DFT results

## Sr2SnSb2 (space group Immm), on the lattice of Sr2SnBi2
PBEsol results
mean density of states in a window of roughly ±0.2 eV centred on EF: 0.414 states/eV per atom

## Sc3GaAl3N7 (space group R3m)
PET-MAD-S 1.6 (machine-learned potential) results
C44: 137.0 GPa
VRH Poisson's ratio: 0.217
aggregate compressional wave velocity VP: 9.631 km/s
transverse acoustic velocity vT in polycrystalline form: 5.789 km/s
θD^el: 893.3 K

## PtPd3Ni2Si3 (space group Amm2), +1.5% equibiaxial strain in (001), other strain components zero
PBEsol results
mean density of states in a window of roughly ±0.2 eV centred on EF: 0.250 states/eV per atom
strain energy Es: 7.134 meV/atom
mean in-plane stress (negative in compression): 6.176 GPa

## CoAu3Al4 (space group P-3m1)
r2SCAN results
average volume per atom: 17.1 A^3/atom

## Hg2GeSiP4 (space group I-4)
PET-OMat-S (machine-learned potential) results
C44: 50.12 GPa
VRH Poisson's ratio: 0.272
aggregate compressional wave velocity VP: 4.534 km/s
transverse acoustic velocity vT in polycrystalline form: 2.538 km/s
θD^el: 298.2 K

## Sr2Zn2GeSn (space group P-6m2)
HSE12s results
remark: without LO-TO splitting
highest optical phonon frequency at Γ: 213 1/cm

## Tl3SeO3F3 (space group R3m)
HSE06 results
absorption edge at α = 10 μm⁻¹: 3.843 eV
reflectance R at λ = 589 nm: 10.59 %
589 nm refractive index: 1.965
k at 589 nm: 0.000
193 nm refractive index: 2.120
k at 193 nm: 0.880

## NiAs-type BaO (space group P63/mmc), -1.6% biaxial strain in the (11-20) plane
r2SCAN+rVV10 results
average volume per atom: 19.9 A^3/atom

## Li2Ba7Cd2P12O40 (space group P-1)
vdW-DF-cx results
enthalpy of formation: -2.65 eV atom⁻¹

## C7H12Cl6N6O6 (space group C2), at 1 GPa
r2SCAN+D3(BJ) results
minimum optical phonon frequency ω_min at the Γ point (imaginary modes negative): 50.27 1/cm

## chalcopyrite copper aluminum disulfide, +0.5% isotropic strain within the (001) plane
PBEsol results
computed Eg (direct): 1.738 eV
expt.: unstrained CuAlS2 (chalcopyrite, I-42d): band gap = 3.35 eV

## La3AgO6 (space group P2/m)
r2SCAN results
bulk modulus K: 121 GPa

## Zn3HgS3Se (space group Amm2)
PBEsol results
harmonic mean of the directional hole effective masses: 0.246 m0
Voigt–Reuss–Hill shear modulus: 26.46 GPa
aggregate Young's modulus Y (VRH): 70.51 GPa
VRH Poisson's ratio: 0.333
aggregate compressional wave velocity VP: 4.367 km/s

## Ta2Cu3 (space group I4/mmm)
PET-OMat-S (machine-learned potential) results
bulk modulus K: 164 GPa

## La5As3 (space group P63/mcm)
SCAN results
remark: doubtful: it includes the strain energy of another functional's geometry
enthalpy of formation: -1.24 eV atom⁻¹

## HfZr2Ag (space group P4/mmm)
OFR2 results
mean density of states in a window of roughly ±0.2 eV centred on EF: 0.805 states/eV per atom
average electron speed at the Fermi level: 2.794 10⁵ m/s

## WMo2Ni (space group R-3m)
PBEsol+DMFT results
computed E_gap: 0.00 eV

## Ta3Fe5 (space group R32)
PBEsol results
mean density of states in a window of roughly ±0.2 eV centred on EF: 0.951 states/eV per atom
spin polarization near EF: -22.64 %
largest on-site spin moment: 1.483 Bohr magnetons

## Cd4S3Te (space group C2/c)
PET-OMat-S (machine-learned potential) results
remark: without LO-TO splitting
highest optical phonon frequency at Γ: 240 1/cm

## Ti3ZrC3 (space group Cmcm)
revTPSS results
mean density of states in a window of roughly ±0.4 eV centred on EF: 0.427 states/eV per atom

## Ti6ZnSn (space group P4/mmm), +1.5% equibiaxial strain in (001), other strain components zero
r2SCAN results
mean density of states in a window of roughly ±0.2 eV centred on EF: 1.077 states/eV per atom
strain energy Es: 5.204 meV/atom
mean in-plane stress (negative in compression): 3.731 GPa

## LaPtAl (space group C2/m), on the lattice of LaNiAl
PBEsol results
mean density of states in a window of roughly ±0.2 eV centred on EF: 0.511 states/eV per atom
Voigt–Reuss–Hill shear modulus: 30.51 GPa
aggregate Young's modulus Y (VRH): 84.30 GPa
VRH Poisson's ratio: 0.381
aggregate compressional wave velocity VP: 4.007 km/s
transverse acoustic velocity vT in polycrystalline form: 1.754 km/s

## Hf2CrNi (space group P4/mmm), on the lattice of Hf2CrPt
SevenNet-0 (machine-learned potential) results
remark: doubtful: it relaxed to a cell whose proportions differ from the given one's by over 8%
Voigt–Reuss–Hill shear modulus: 31.04 GPa
aggregate Young's modulus Y (VRH): 85.66 GPa
C11: 184.0 GPa
C12: 83.95 GPa
C13: 89.14 GPa
C33: 176.1 GPa

## BeHg2Zn2Se5 (space group R3m)
rev-vdW-DF2 results
computed E_gap: 0.00 eV